Computed values

Calculations on substitutional Sb on the Se site (site 2 of 8) in ordered HfS0.4Se1.6 (P3m1) (Sb doping level: 12.5%) with PBE+D3(BJ) (remark: doubtful) yield a net spin magnetic moment per cell of 0.291 μ_B and a max. atomic spin moment ms of 0.095 μ_B.
Calculations on a neutral vacancy on the Hg sublattice (site 1 of 2) in CdHg2S3 (P3m1) (24-site supercell) with DFT (LDA) (remark: doubtful: the moment doesn't fit the electron count, so bands are partly filled on this k-mesh) yield a net spin magnetic moment per cell of 0.658 μ_B and a max. atomic spin moment ms of 0.099 μ_B.